InPS3 (space group Immm, #71); PET-OMAD-S (machine-learned potential); formation energy: -0.26 eV atom⁻¹
YScC (space group P2/m, #10), uniaxial [010] strain of +2.4%, laterally clamped; r2SCAN meta-GGA; computed band gap: 0.00 eV
TiNiGe (space group Pnma, #62), under uniaxial strain of -2% in the [010] direction; DFT (PBEsol); strain energy: 3.007 meV per atom; uniaxial stress (+ tensile, − compressive): -3.414 GPa
FeCo5 (space group P-62m, #189); HSE06 hybrid DFT (remark: doubtful: the cell isn't fully relaxed); computed band gap: 0.00 eV
Mg2SiO4 (space group Fd-3m); optPBE-vdW; computed band gap: 4.98 eV; vs experiment: Mg2SiO4 (forsterite, Pnma): band gap = 8.8 eV (298 K, approximate value)
Ba4GeP (space group P4/mmm, #123); HISS; computed band gap: 0.00 eV
GdTaO4 (space group P2/c), +1.5% shear strain between [010] and [100]; PET-OMat-S (machine-learned potential) (remark: without LO-TO splitting); highest phonon wavenumber at q = 0 (without LO–TO splitting): 780 cm⁻¹
NiSn2Pb2 (space group Immm); r2SCAN meta-GGA (remark: doubtful: the cell and its end members may not have kept one structure); NiSn4–NiPb4 mixing energy (I4/mmm endmembers as reference): -0.809 meV per atom
CdB2C2 (space group Pnnm, #58); r2SCAN meta-GGA; density of states N(E) averaged over approximately E_F ± 0.4 eV: 0.070 states/eV per atom
CuPt4 (space group Fmmm, #69); r2SCAN meta-GGA; mass density: 19.25 g/cm3; mean nearest-neighbor separation: 2.688 Å; average distance from Cu to its 12 nearest neighbors: 2.679 Å
Mg2Cd5STe6 (space group R3m, #160), under biaxial strain of +2.4% in the (0001) plane; optB88-vdW; computed band gap: 0.42 eV
Mg2C3 (space group C2/m, #12), under uniaxial strain of +3.6% in the [001] direction; r2SCAN meta-GGA; lowest optical phonon frequency at Γ (imaginary shown as negative): 231.3 cm⁻¹
Sr2Ag2PAs (space group P-6m2), at 4 GPa; r2SCAN meta-GGA (remark: without LO-TO splitting); highest phonon wavenumber at q = 0 (without LO–TO splitting): 245 cm⁻¹
HfMoB4 (space group Immm, #71); rev-vdW-DF2; formation energy: -0.74 eV atom⁻¹
Fr4Au4Se3S (space group Imm2, #44), P = 1.5 GPa; DFT (PBEsol); direction-averaged optical dielectric constant: 5.318; polarization-averaged long-wavelength refractive index: 2.306
MgNbPt2 (space group P4/mmm); LAK (remark: doubtful); avg. Fermi velocity v_F: 5.934 10⁵ m/s